{"compound": "Cr2SnTe5", "space_group": "P21/m", "method": "r2SCAN+rVV10", "remark": "the magnetic order is undecided", "maximum atomic magnetic moment μ_max [Bohr magnetons]": 3.13, "μ_0M_s [T]": 0.00, "magnitude of the spin polarisation of the Fermi-level density of states [%]": 0.00, "E(lowest non-FM order) − E(FM) [meV per magnetic atom]": -3}
{"compound": "Heusler Ni2NbSn", "system": "(221) slab, NM calculation", "method": "r²SCAN", "work function [eV]": 4.6}
{"compound": "NaBa2BrO6", "space_group": "Fm-3m", "method": "r²SCAN", "K0 [GPa]": 91}
{"compound": "Zr(CO3)2 (zirconium(IV) carbonate)", "space_group": "Amm2", "method": "r2SCAN+rVV10", "net magnetization [μB/atom]": 0.0}
{"compound": "Ga2Nb3S6", "space_group": "R32", "method": "PBEsol+DMFT at 600 K with a fixed double counting, paramagnetic", "energy gap from paramagnetic DMFT [eV]": 0.0, "DFT+DMFT mass enhancement factor": 1.10, "linear specific-heat coefficient γ (DMFT, per f.u.) [mJ/(mol K²)]": 7.6, "maximum root-mean-square z component of the instantaneous local moment in DMFT [Bohr magnetons]": 1.69, "largest PM-state long-lived site magnetic moment along one axis calculated with DMFT [Bohr magnetons]": 0.11}
{"compound": "Ta2VO7", "space_group": "P21/c", "method": "r2SCAN+U+rVV10", "atomic volume [Å3/atom]": 11}
{"compound": "AlIrO3", "space_group": "Pc", "method": "r²SCAN", "atomic volume [Å3/atom]": 10}
{"compound": "orthorhombic Mn2B", "space_group": "Fddd", "system": "(101) surface", "method": "r²SCAN", "work function [eV]": 4.6}
{"compound": "Mo3Mn", "space_group": "P4/mmm", "system": "(001) surface", "method": "r²SCAN", "surface energy [J m⁻²]": 2.3}
{"compound": "ScCoPdSn", "space_group": "P4/nmm", "system": "(001) slab", "method": "GGA-PBEsol", "surface energy [J m⁻²]": 1.6}
{"compound": "YTh4CoPd14", "space_group": "C2/m", "method": "r²SCAN", "ρ [g/cm3]": 11.84, "E_hull (compound itself excluded from the hull) [meV/atom]": 40, "energy of cohesion [eV atom⁻¹]": 5.36, "electronic DOS g(EF) [per eV per atom]": 0.17}
{"compound": "ZrFe2Cu", "space_group": "R3m", "method": "r²SCAN", "maximum atomic magnetic moment μ_max [Bohr magnetons]": 3.15, "μ_0M_s [T]": 0.80, "magnitude of the spin polarisation of the Fermi-level density of states [%]": 10, "E(lowest non-FM order) − E(FM) [meV per magnetic atom]": 25}